First-principles data

interstitial Bi in amorphous Ru80P20, relaxed from the largest voids, mean over sites
functional: DFT (r2SCAN)
remark: this method missed its lab check; a learned potential made the glass; other atoms move most in some hops; single hops understate the barrier to diffusion
lowest barrier for a single hop: 2.16 eV

interstitial Ga in amorphous Pd80Si20, relaxed from the largest voids, mean over sites
functional: PBEsol on r2SCAN geometries
remark: the same calculation in r2SCAN missed its lab check; a learned potential made the glass; other atoms move most in some hops; single hops understate the barrier to diffusion
lowest barrier for a single hop: 0.87 eV

interstitial Pd in amorphous NbN, relaxed from the largest voids, mean over sites
functional: DFT (r2SCAN)
remark: this method missed its lab check; a learned potential made the glass; the glass settled further at some sites; single hops understate the barrier to diffusion
lowest barrier for a single hop: 2.23 eV
E_sol at the TS of the minimum-barrier hop (vs. bulk Pd): 2.76 eV

interstitial Mg in amorphous W36Si14N50, relaxed from the largest voids, mean over sites
functional: PBEsol on r2SCAN geometries
remark: the same calculation in r2SCAN missed its lab check; a learned potential made the glass; other atoms move most in some hops; some hops don't start from their lowest state; single hops understate the barrier to diffusion
lowest barrier for a single hop: 1.30 eV
E_sol at the TS of the minimum-barrier hop (vs. bulk Mg): -0.35 eV

interstitial Pt in amorphous MoN, relaxed from the largest voids, mean over sites
functional: DFT (r2SCAN)
remark: this method missed its lab check; a learned potential made the glass; other atoms move most in some hops; single hops understate the barrier to diffusion
lowest barrier for a single hop: 1.49 eV

interstitial Nb in amorphous Ta50Si20N30, relaxed from the largest voids, mean over sites
functional: RPBE on r2SCAN geometries
remark: the same calculation in r2SCAN missed its lab check; a learned potential made the glass; single hops understate the barrier to diffusion
lowest barrier for a single hop: 1.59 eV

an extra Ge atom in amorphous WSi2, relaxed from the largest voids, mean over sites
functional: PBEsol on r2SCAN geometries
remark: the same calculation in r2SCAN missed its lab check; a learned potential made the glass; other atoms move most in some hops; single hops understate the barrier to diffusion
lowest barrier for a single hop: 0.80 eV
E_sol at the TS of the minimum-barrier hop (vs. bulk Ge): 1.69 eV

interstitial Ta in amorphous Ti35Al15N50, relaxed from the largest voids, mean over sites
functional: RPBE on r2SCAN geometries
remark: the same calculation in r2SCAN missed its lab check; a learned potential made the glass; single hops understate the barrier to diffusion
lowest barrier for a single hop: 1.97 eV
E_sol at the TS of the minimum-barrier hop (vs. bulk Ta): 2.41 eV

interstitial Ta in amorphous W64B20N16, relaxed from the largest voids, mean over sites
functional: DFT (r2SCAN)
remark: this method missed its lab check; a learned potential made the glass; other atoms move most in some hops; single hops understate the barrier to diffusion
lowest barrier for a single hop: 2.32 eV
E_sol at the TS of the minimum-barrier hop (vs. bulk Ta): 2.69 eV

interstitial B in amorphous W36Si14N50, relaxed from the largest voids, mean over sites
functional: RPBE on r2SCAN geometries
remark: the same calculation in r2SCAN missed its lab check; a learned potential made the glass; the glass settled further at some sites; single hops understate the barrier to diffusion
lowest barrier for a single hop: 1.29 eV
E_sol at the TS of the minimum-barrier hop (vs. bulk B): 1.08 eV

interstitial Y in amorphous WSi2, relaxed from the largest voids, mean over sites
functional: DFT (r2SCAN)
remark: this method missed its lab check; a learned potential made the glass; other atoms move most in some hops; single hops understate the barrier to diffusion
lowest barrier for a single hop: 1.75 eV
E_sol at the TS of the minimum-barrier hop (vs. bulk Y): 0.60 eV

interstitial La in amorphous Ni50Zr50, relaxed from the largest voids, mean over sites
functional: DFT (r2SCAN)
remark: this method missed its lab check; a learned potential made the glass; some hops end in hardly any well; other atoms move most in some hops; single hops understate the barrier to diffusion
lowest barrier for a single hop: 1.42 eV

interstitial Y in amorphous TiB2, relaxed from the largest voids, mean over sites
functional: RPBE on r2SCAN geometries
remark: the same calculation in r2SCAN missed its lab check; a learned potential made the glass; the glass settled further at some sites; single hops understate the barrier to diffusion
lowest barrier for a single hop: 3.98 eV
E_sol at the TS of the minimum-barrier hop (vs. bulk Y): 2.69 eV

interstitial Mg in amorphous ZrB2, relaxed from the largest voids, mean over sites
functional: RPBE on r2SCAN geometries
remark: the same calculation in r2SCAN missed its lab check; a learned potential made the glass; single hops understate the barrier to diffusion
lowest barrier for a single hop: 2.49 eV
E_sol at the TS of the minimum-barrier hop (vs. bulk Mg): 3.70 eV

interstitial In in amorphous TaC, relaxed from the largest voids, mean over sites
functional: DFT (r2SCAN)
remark: this method missed its lab check; a learned potential made the glass; the glass settled further at some sites; other atoms move most in some hops; some hops don't start from their lowest state; single hops understate the barrier to diffusion
lowest barrier for a single hop: 1.78 eV
E_sol at the TS of the minimum-barrier hop (vs. bulk In): 2.96 eV

interstitial Ga in amorphous Ta4N5, relaxed from the largest voids, mean over sites
functional: RPBE on r2SCAN geometries
remark: the same calculation in r2SCAN missed its lab check; a learned potential made the glass; some hops end in hardly any well; other atoms move most in some hops; some hops don't start from their lowest state; single hops understate the barrier to diffusion
lowest barrier for a single hop: 1.05 eV

interstitial In in amorphous Cu50Ta50, relaxed from the largest voids, mean over sites
functional: DFT (r2SCAN)
remark: this method missed its lab check; a learned potential made the glass; single hops understate the barrier to diffusion
lowest barrier for a single hop: 1.11 eV

interstitial Pt in amorphous NbN, relaxed from the largest voids, mean over sites
functional: RPBE on r2SCAN geometries
remark: the same calculation in r2SCAN missed its lab check; a learned potential made the glass; other atoms move most in some hops; the glass settled further at some sites; some hops don't start from their lowest state; single hops understate the barrier to diffusion
lowest barrier for a single hop: 1.57 eV
E_sol at the TS of the minimum-barrier hop (vs. bulk Pt): 2.35 eV

interstitial Re in amorphous Ru72B28, relaxed from the largest voids, mean over sites
functional: DFT (r2SCAN)
remark: this method missed its lab check; a learned potential made the glass; single hops understate the barrier to diffusion
lowest barrier for a single hop: 1.81 eV

an extra V atom in amorphous Ir45Ta55, relaxed from the largest voids, mean over sites
functional: DFT (r2SCAN)
remark: this method missed its lab check; a learned potential made the glass; single hops understate the barrier to diffusion
lowest barrier for a single hop: 1.31 eV

an extra Li atom in amorphous W36Si14N50, relaxed from the largest voids, mean over sites
functional: RPBE on r2SCAN geometries
remark: the same calculation in r2SCAN missed its lab check; a learned potential made the glass; single hops understate the barrier to diffusion
lowest barrier for a single hop: 1.21 eV

interstitial Li in amorphous W4N, relaxed from the largest voids, mean over sites
functional: PBEsol on r2SCAN geometries
remark: the same calculation in r2SCAN missed its lab check; a learned potential made the glass; some hops don't start from their lowest state; single hops understate the barrier to diffusion
lowest barrier for a single hop: 1.46 eV
E_sol at the TS of the minimum-barrier hop (vs. bulk Li): 1.58 eV

an extra Bi atom in amorphous Ni55W45, relaxed from the largest voids, mean over sites
functional: PBEsol on r2SCAN geometries
remark: the same calculation in r2SCAN missed its lab check; a learned potential made the glass; other atoms move most in some hops; single hops understate the barrier to diffusion
lowest barrier for a single hop: 1.94 eV

interstitial Be in amorphous Hf41Si11N48, relaxed from the largest voids, mean over sites
functional: RPBE on r2SCAN geometries
remark: the same calculation in r2SCAN missed its lab check; a learned potential made the glass; single hops understate the barrier to diffusion
lowest barrier for a single hop: 0.76 eV
E_sol at the TS of the minimum-barrier hop (vs. bulk Be): 1.11 eV

interstitial Zr in amorphous Ru50Zr50, relaxed from the largest voids, mean over sites
functional: PBEsol on r2SCAN geometries
remark: the same calculation in r2SCAN missed its lab check; a learned potential made the glass; other atoms move most in some hops; single hops understate the barrier to diffusion
lowest barrier for a single hop: 1.23 eV

an extra In atom in amorphous Ru50Ti50, relaxed from the largest voids, mean over sites
functional: PBEsol on r2SCAN geometries
remark: the same calculation in r2SCAN missed its lab check; a learned potential made the glass; some hops end in hardly any well; single hops understate the barrier to diffusion
lowest barrier for a single hop: 1.14 eV

interstitial Ga in amorphous TaB2, relaxed from the largest voids, mean over sites
functional: DFT (r2SCAN)
remark: this method missed its lab check; a learned potential made the glass; other atoms move most in some hops; single hops understate the barrier to diffusion
lowest barrier for a single hop: 2.43 eV

interstitial Pd in amorphous Ti42Si8N50, relaxed from the largest voids, mean over sites
functional: PBEsol on r2SCAN geometries
remark: the same calculation in r2SCAN missed its lab check; a learned potential made the glass; the glass settled further at some sites; single hops understate the barrier to diffusion
lowest barrier for a single hop: 1.34 eV

interstitial V in amorphous W50Si20N30, relaxed from the largest voids, mean over sites
functional: PBEsol on r2SCAN geometries
remark: the same calculation in r2SCAN missed its lab check; a learned potential made the glass; the glass settled further at some sites; single hops understate the barrier to diffusion
lowest barrier for a single hop: 1.65 eV
E_sol at the TS of the minimum-barrier hop (vs. bulk V): 0.60 eV